Computed values

Within r2SCAN + SOC, Sc2RuIn in P4/mmm (remark: not checked against measurements) is found to have a total Fermi surface area, summed over both spins of 16.7 Å⁻², an average carrier speed at the Fermi level of 6.85 ×10⁵ m/s and a DOS at EF of 0.307 states/(eV atom).
An O atom (bonded to 1 In and 2 Ga; to 2 Ga without the defect; 3.72 Å from the defect) at an O vacancy (charge +2; the missing O was bonded to 2 In, 1 Ga and 1 Zn; nearest metals Zn at 2.5 Å, In at 2.8 Å, Ga at 2.8 Å, In at 3.3 Å and In at 3.5 Å) in amorphous oxide with a metal composition of In:Ga:Zn = 3:2:1 was studied in r2SCAN (remark: such values missed their lab check; a learned potential made the glass; includes a lasting rearrangement of the glass), where its ¹⁷O quadrupolar coupling constant C_Q equals 6.61 MHz and its EFG asymmetry parameter η equals 0.35.
The reaction Si-OH + NH3 → Si-NH2 + H2O of one molecule with one Si-OH bond in OH-containing amorphous SiO2 (OH/Si molar ratio 1/6, cell composition Si36O75H6) (at one 1.61 Å bond picked as typical, with the attacked Si bonded to 4 O, and the leaving O to 1 H and 1 Si at an angle of 125° to the bond, in the product) was studied in r2SCAN+rVV10 (remark: the glass is a bond-switching model), where its distance between the attacked Si and the N of the molecule equals 1.69 Å.
Within B2GP-PLYP-D3(BJ)//ωB97X-D3(BJ), dissociative attachment of an electron to an isolated CF3CHFCF3 molecule to give atomic fluorine and the rearranged anion CF3CHFCF2⁻ (parent molecule: 1,1,1,2,3,3,3-heptafluoropropane) (remark: not checked against measurements) is found to have an Eth (thermochemical, 0 K) of 2.31 eV.
An O atom (bonded to 1 In and 3 Zn; 2.61 Å from the defect) at interstitial H (charge -1; as a hydroxyl; nearest metals Zn at 2.3 Å, In at 2.5 Å, In at 2.8 Å, Zn at 2.8 Å and Ga at 3.1 Å) in amorphous In-Ga-Zn oxide (In:Ga:Zn = 1:1:2) was studied in HSE06 on r2SCAN geometries (remark: such values missed their lab check; a learned potential made the glass; it may ionize in a larger cell; metals trap two of the electrons, and in HSE06 such forms are almost never as stable as charge +1; includes a lasting rearrangement of the glass), where its ¹⁷O quadrupolar coupling constant C_Q equals 1.35 MHz.
Within RPBE//rev-vdW-DF2, CH3NH* → CH2NH* + H* on Al/Sc-terminated Al3Sc(111) (remark: not checked against measurements) is found to have a reaction energy for separately adsorbed reactants and products of 0.12 eV.
Within r2SCAN + a wind-force scattering model, the vacancy-mediated Hf self-diffusion jump in dihafnium silicide (Hf2Si) in I4/mcm (d = 3.3 Å, Δ(x, y, z) = (-0.31, 0, -0.5) in fractional coordinates) (remark: this method missed its lab check; its sign is often wrong in transition metals) is found to have a wind effective charge–resistivity product K for current along the hop direction (negative if the atom is pushed with the electrons) of -84 micro-ohm cm, a wind-force parameter K = Z*w ρ for c-axis current (negative when the electron wind pushes the atom along the electron flow) of 102 micro-ohm cm and an electron-wind coefficient K, wind effective charge times resistivity, for current perpendicular to c (negative for a force along the electron flow) of -378 micro-ohm cm.
An O atom (bonded to 1 In and 2 Ga; 3.36 Å from the defect) at interstitial H (charge -1; as a hydroxyl; nearest metals Zn at 2.5 Å, In at 2.7 Å, Ga at 2.8 Å, In at 2.8 Å and In at 3.0 Å) in amorphous oxide with a metal composition of In:Ga:Zn = 1:3:2 was studied in LAK on r2SCAN geometries (remark: such values missed their lab check; a learned potential made the glass; metals trap two of the electrons, and in HSE06 such forms are almost never as stable as charge +1; includes a lasting rearrangement of the glass), where its ¹⁷O quadrupolar coupling constant C_Q equals 4.14 MHz.
Within transition-state theory on ωB97M-V//PBE0-D3(BJ), the gas-phase reaction WCp2H2 + H2O → WCp2H(OH) + H2 (remark: not checked against measurements; the barrier from the reactants' complex may be much higher) is found to have a log10(k_obs/s⁻¹) under pseudo-first-order conditions, 100 Pa co-reactant, 200 °C of -21.3, a log10(k_obs/s⁻¹) under pseudo-first-order conditions, 100 Pa co-reactant, 300 °C of -17.1 and a log10(k_obs/s⁻¹) under pseudo-first-order conditions, 100 Pa co-reactant, 400 °C of -14.2.
Within r2SCAN, Sb substituting for Pt at the (111) coherent twin boundary in platinum (Pt) in Fm-3m is found to have a QTAIM charge of Sb in the site adjacent to the fault plane of 1.11 e, a nearest-neighbour distance of Sb at the site closest to the fault plane of 2.801 Å, an antimony Bader net charge away from the fault (bulk-like site) of 1.13 e, a distance between Sb and its closest neighboring atom, far from the fault of 2.795 Å and a relaxation volume at a bulk-like site far from the fault plane of 4.3 Å3.
The reaction OH* + iPrOH → OiPr* + H2O (iPrOH = isopropanol) on amorphous SiO2 with 4.1 OH per nm² (1.45 nm² cell) was studied in ωB97M-V//r2SCAN+rVV10 with a CCSD(T) cluster correction (remark: not checked against measurements; one patch of a glass that a learned potential made; the gaseous product is hardly bound there; the slab has a lower form), where its energy of the adsorbed products relative to the separated reactants equals -0.19 eV.
Tetraisopropoxohafnium adsorbed on a full inhibitor layer of acetylacetone (enol) (bound by Hacac → C5H7O2* + ½ H2; 2.7 per nm²) on clean Cu(111) (supercell area of 1.48 nm²) was studied in r2SCAN+rVV10 (remark: the inhibitors move aside, over an unknown barrier), where its closest approach of the molecule's Hf to any inhibitor O atom equals 2.20 Å, its h(Hf) of the precursor above the uppermost heavy atom of the unperturbed layer equals 1.9 Å and its sum of the Bader net atomic charges over the adsorbed molecule equals -0.01 e.
an isolated pair of neutral Li and Zn atoms (lowest electronic state found, head-on collision, by centre-of-mass energy) was studied in scalar-relativistic LDA (remark: not checked against measurements), where its minimum approach distance at an energy of 1000 eV equals 0.266 Å and its minimum approach distance at an energy of 3000 eV equals 0.1575 Å.
Within HSE06 (partly with r2SCAN force constants) + T-matrix and Boltzmann transport, Sc_Ga in monoclinic gallium(III) oxide (neutral defects on octahedrally coordinated Ga sites at 1×10²⁰ cm⁻³) (remark: the same calculation in r2SCAN missed its lab check; the longest shear waves are probably too slow) is found to have an average inverse relaxation time for phonon-defect scattering at 1 THz of 0.051 ns⁻¹.
Within PBEsol ΔSCF on r2SCAN+rVV10 geometries, a C atom (bonded to 2 F and C, and to Ru of the surface; C-F 1.35 to 1.36 Å, C-C 1.44 Å, C-surface Ru 2.07 Å) of intact adsorbed hexafluorobutadiene on clean Ru(0001) (surface concentration Γ = 0.99 nm⁻²) (remark: not checked against measurements) is found to have a C 1s CLS (reference: C bonded to 2 F and C in C4F6 gas, adsorbate-free surface WF added) of -2.96 eV.
Within ωB97M-V//PBE0-D3(BJ), the gas-phase reaction PH2(vinyl) → PH + C2H4 (remark: not checked against measurements) is found to have a molar enthalpy of reaction, Δ_rH_m, at 298 K of 207.0 kJ mol⁻¹, a free energy change ΔG for the reaction at 298 K, 1 bar of 167 kJ mol⁻¹, a free energy change ΔG for the reaction at 500 K, 1 bar of 140 kJ mol⁻¹ and a free energy change ΔG for the reaction at 700 K, 1 bar of 113 kJ mol⁻¹.
polar orthorhombic (Pca21) ZrO2 with uncompensated vacancies on 3.12% of the O sites ((001) film at 0% biaxial strain, Zr32O62 cell, single domain, axis 1 the long one and 3 along the polarization as counted from fluorite) was studied in r2SCAN+rVV10 (remark: not checked against measurements), where its elastic constant C44 equals 87 GPa, its elastic constant C55 equals 90 GPa and its elastic constant C66 equals 127 GPa.
An O atom (bonded to 1 In and 2 Ga at 1.82 to 2.21 Å) in amorphous In-Ga oxide (In:Ga = 1:1) (defect-free, quenched sample 2) was studied in HSE06 on r2SCAN geometries (remark: such values missed their lab check; a learned potential made the glass), where its ¹⁷O quadrupolar coupling constant C_Q equals 4.64 MHz.
Within ωB97M-V/SMD//B3LYP-D4 with 12 explicit outer waters, aqueous [Zn(NH3)2(OH)(H2O)2]⁺ (trigonal bipyramidal, singlet) is found to have a net intrinsic atomic orbital charge of the outer-sphere water molecules of 0.10 e.
wurtzite AlN with Mg on 25% of the cation sites and Ti on 25% of the cation sites (stress-free, one quasi-random Al24Mg12Ti12N48 cell, single domain) was studied in r2SCAN (remark: not checked against measurements), where its e33 piezoelectric coefficient equals 1.97 C m⁻², its e31 piezoelectric coefficient equals -0.54 C m⁻², its e15 piezoelectric coefficient equals -0.18 C m⁻² and its substrate-clamped piezoelectric coefficient (e31,f) equals -1.66 C m⁻².
Within rev-vdW-DF2//r2SCAN+rVV10, the etch step PF3(g) → F (on 1 Al) + PF2 (on 1 Al and 1 O) (PF3 breaking its P-F bond) on pristine α-Al2O3(0001) (in-plane cell area of 1.37 nm²) (remark: not checked against measurements) is found to have a ΔE‡ relative to the adsorbed reactants of 0.19 eV, a transition-state energy relative to the separated reactants of -0.54 eV and a reverse barrier of 1.43 eV.
The reaction OctSH → C8H17S* + H* (by S-H scission, opening one of the surface's Si-N bonds; OctSH = 1-octanethiol) on NH2/NH-terminated amorphous Si3N4 (4.3 NH2/nm², 4.3 NH/nm²) (2.33 nm² supercell, gas pressure 10 Pa) was studied in transition-state theory on ωB97M-V//r2SCAN+rVV10 (remark: r2SCAN+rVV10 missed its lab check on sticking probabilities; its edge-sharing tetrahedra may be unusually reactive; one patch of a glass that a learned potential made; the product can fall back, so it assumes a further step that takes 1 s; the slab has a lower form; with estimated vibrations), where its log10 of the net rate per site in s⁻¹ at 150 °C, ignoring competing reactions equals -9.7, its log10 of the net rate per site in s⁻¹ at 250 °C, ignoring competing reactions equals -11.0, its log10 of the net rate per site in s⁻¹ at 350 °C, ignoring competing reactions equals -11.9 and its log10 of the net rate per site in s⁻¹ at 450 °C, ignoring competing reactions equals -12.5.
Within r2SCAN, a freestanding 0.68-nm-thick (110)-oriented thin film of molybdenum disilicide (MoSi2) in I4/mmm (3 layers of atoms, upper face decorated with ordered chlorine adatoms (5.6 nm⁻²), J ∥ [1-1-1], T = 300 K) (remark: not checked against measurements) is found to have a ballistic-limit G/W (chemical potential shift Δμ = -0.2 eV) of 3.66 G₀/nm, a ballistic-limit G/W (chemical potential shift Δμ = -0.1 eV) of 4.90 G₀/nm, a ballistic-limit G/W (chemical potential shift Δμ = +0.1 eV) of 4.46 G₀/nm and a ballistic-limit G/W (chemical potential shift Δμ = +0.2 eV) of 3.89 G₀/nm.
An In atom (bonded to 5 O; 4.00 Å from the defect) at an O vacancy holding two H (charge 0; as two H on metals; the missing O was bonded to 2 In and 2 Zn; nearest metals Zn at 2.1 Å, In at 2.2 Å, Zn at 2.6 Å, In at 3.2 Å and Ga at 3.4 Å) in low-density amorphous InGaZnO4 (5.24 g/cm³) was studied in HSE06 on r2SCAN geometries (remark: such values missed their lab check, which had only other elements; a learned potential made the glass; includes a lasting rearrangement of the glass), where its ¹¹⁵In C_Q equals 192 MHz.